DFT results

[r2SCAN+U] CaCuO2 in No. 123: resultant moment per magnetic site with spin orientations relaxed = 0.00 μB
[r2SCAN] RuTaO5 in Pbam: resultant moment per magnetic site with spin orientations relaxed = 0.00 μB
[r2SCAN+U] CuCrO2 in No. 166: resultant moment per magnetic site with spin orientations relaxed = 0.00 μB
[r2SCAN+U] LiCa2Cu4FeO8 in No. 115: resultant moment per magnetic site with spin orientations relaxed = 0.00 μB
[r2SCAN] La2Re2O7 in No. 227: resultant moment per magnetic site with spin orientations relaxed = 0.00 μB
[r2SCAN+U] MnFeGa2Rh4O12 in No. 25: resultant moment per magnetic site with spin orientations relaxed = 0.00 μB
[r2SCAN] FeVO3 in C2/m: resultant moment per magnetic site with spin orientations relaxed = 1.50 μB
[r2SCAN+U] Li2CuFeRh4O9 in No. 8: resultant moment per magnetic site with spin orientations relaxed = 0.00 μB
[r2SCAN+U] NbMoO4 in Cmmm: resultant moment per magnetic site with spin orientations relaxed = 0.00 μB
[r2SCAN+U] MnO(OH)·H2O in No. 1: resultant moment per magnetic site with spin orientations relaxed = 0.00 μB
[r2SCAN+U] Mn3Cr2Ge3O12 in Ia-3d: resultant moment per magnetic site with spin orientations relaxed = 4.20 μB
[r2SCAN+U] Fe3MoO6 in No. 2: resultant moment per magnetic site with spin orientations relaxed = 0.00 μB